Simulation summary

When rhombohedral ReSTe (space group R3m, no. 160) (at p = 2 GPa) is calculated with LDA, the DOS within ~0.2 eV of EF is 0.706 states/eV per atom and the Fermi velocity averaged over the Fermi surface is 3.442 10⁵ m/s.
When CaPd5 (space group P6/mmm) is calculated with PBE, the DOS within ~0.2 eV of EF is 0.837 states/eV per atom.